Simulation summary

| crystal | symmetry | system | theory | remark | result |
|---|---|---|---|---|---|
| Cu2ZnGeSe4 | Pmn21 | - | r²SCAN | - | threshold energy for strong absorption (10 per micrometer) 1.623 eV; optical reflectance for 589 nm light 29.71 %; real refractive index (589 nm) 3.149; absorption index k at 589 nm 0.841; real refractive index (193 nm) 2.233; absorption index k at 193 nm 1.927 |
| Pt3Rh | #221 | -1.2% biaxial strain in the (001) plane | HISS | - | calculated band gap Eg 0.00 eV |
| Ba3Bi2O7 | #139 | - | MACE-MPA-0 (machine-learned potential) | - | elastic stiffness constant C44 39.71 GPa; Poisson's ratio νH in the Hill approximation 0.287; longitudinal sound velocity vl (polycrystalline) 4.713 km/s; transverse sound velocity vt of the polycrystalline aggregate 2.576 km/s; elastic-constant Debye temperature TD 324.0 K |
| ordered Ba0.5Sr0.5Cl2 | #123 | +0.8% biaxial strain in the (110) plane | TASK | - | CBM effective mass 0.85 m_e |
| AgI6Na | #2 | +0.75% biaxial strain in the (001) plane | GLLB-SC | - | calculated Eg (direct) 0.808 eV |
| Hf2Se6Zr | #148 | - | r²SCAN+D3(BJ) | - | calculated band gap Eg 0.74 eV |
| CdMg5Te6 | P3m1 | - | HSE12s | - | calculated band gap Eg 2.59 eV |
| AlNi4Ru3 | #47 | - | LDA | - | electronic DOS in a window of about ±0.2 eV centered on the Fermi energy 1.187 states/eV per atom |
| MgCu5O6 | P4mm | at 3 GPa | rev-vdW-DF2 | - | mean atomic volume 11.2 Å³/atom |
| SrBaO4 | C2/m | - | MACE-MPA-0 (machine-learned potential) | - | lowest zone-centre optic mode frequency (negative when imaginary) 86.63 cm^-1 |
| AlAsGa3N3 | #6 | - | HSE06 | doubtful: it includes the strain energy of another functional's geometry | heat of formation -0.47 eV atom⁻¹ |
| CTi3 | #62 | - | GGA-PBEsol | - | mean atomic volume 13.0 Å³/atom |